DFT results

β-Si<sub>3</sub>N<sub>4</sub>(0001) slab whose surface carries 6.0 F atoms and 6.0 NH species per nm², etch step (*N)2SiF2 + Cl(g) → (*N)SiClF2 + *N• (Cl• breaking the Si-N back bond, from the Si side; once the site has reacted with 1 HF; the site also has a dative bond to *NH2), 1.50 nm² supercell by r2SCAN+rVV10 (remark: the gas has taken charge in one state, which semilocal DFT tends to put too low; without the halogen atom's spin-orbit coupling) → ΔZPE of adsorption before reaction 0 eV